Simulation summary

Pr3Mn2Sb3O14 (R-3m) | r2SCAN+U | Curie Weiss temperature without 4f moments -7.5 K
Ca2SnSe4 (Pbam, No. 55) | r2SCAN+rVV10 | nearest neighbours (Sn–Se) 2.62 Å | nearest neighbours (Ca–Se) 2.93 Å
Cs2KAuO2 (P42/mnm, No. 136) | r2SCAN+rVV10 | electron density of states mass 0.97 m_e | effective density of conduction states at 300 K 2.4e+19 per cm³ | distance to the next conduction band 0.00 eV | hole mass 3.0 m_e | hole density of states mass 2.8 m_e | effective density of valence states at 300 K 1.2e+20 per cm³
ScIrZn2 (I4/mmm, No. 139) | r2SCAN | nearest neighbours (Sc–Ir) 2.77 Å | nearest neighbours (Zn–Zn) 2.77 Å
glaserite-type K3LuV2O8 | HSE06 | theoretical least direct gap 5.11 eV | theoretical band gap with spin-orbit coupling 4.98 eV
C14H18N2S6 (P-1, No. 2) | r2SCAN+rVV10 | mean Bader charge (C) 0.03 e | mean Bader charge (H) 0.02 e | mean Bader charge (N) -1.28 e | mean Bader charge (S) 0.29 e
NiPdO3 (R-3, No. 148) | r2SCAN+U | elastic constant (C15) -16.8 GPa
Ba2Ni4CuSi4 (C2/m, No. 12) | r2SCAN | states at the Fermi level 0.60 per eV per atom
InGeO3 (C2/c, No. 15) | r2SCAN | mean Bader charge (In) 1.46 e | mean Bader charge (Ge) 2.48 e | mean Bader charge (O) -1.32 e
NaCrF6 (Pnma, No. 62) | HSE06 | theoretical band gap 2.90 eV
BaNiCo2Cl8 (P-3, No. 147) | HSE06 | theoretical least direct gap 4.39 eV
Sr3Pd2Sn4 (C2/m, No. 12) | r2SCAN | colour CIELAB (L*) 80 | colour CIELAB (a*) -1 | colour CIELAB (b*) 4 | colour CIELAB (C*) 4